Simulation summary

Within DFT-HSE06, a fluorine atom occupying an oxygen lattice site complexed with a missing gallium atom in beta-Ga2O3 [C2/m, #12] (charge 0, spin 1, on the Ga site with 4 O at a mean 1.84 Å and the O site with 3 Ga at a mean 1.91 Å, about C1 symmetry, nucleus: Ga with 6 O at 1.89 to 2.03 Å, part of the defect, 3.69 Å from the atom with the most spin) is found to have a ⁶⁹Ga quadrupole coupling constant of 17.5 MHz, an asymmetry parameter of the electric-field-gradient (EFG) tensor of 0.49, a spin density integrated over the atom's Voronoi cell of -0.011 electrons, an integrated s spin density inside the atomic PAW sphere of -0.005 electrons and an atomic p spin population ρp (PAW sphere) of -0.008 electrons.
A missing gallium atom complexed with a fluorine interstitial in wurtzite GaN (charge +1, spin 3/2, about C3v symmetry, nucleus: Ga with 4 N at 1.94 to 1.95 Å, 3.46 Å from the atom with the most spin, mean of 3 alike) was studied in PBEsol on HSE06 geometries (remark: a state with opposed spins is lower; the ground state is unsure), where its ⁶⁹Ga quadrupole coupling constant equals 2.37 MHz and its spin density integrated over the atom's Voronoi cell equals -0.001 electrons.